Formula & Symmetry & System & Method & Median energy of the optical transitions [eV] \\
\hline
KRbO2 & Aem2 & m/n superlattice, m = 1, n = 1 & HSE06 hybrid DFT & 11.90 \\
ZnMgC & P4/nmm & m/n superlattice, m = 1, n = 1 & HSE06+BSE & 4.417 \\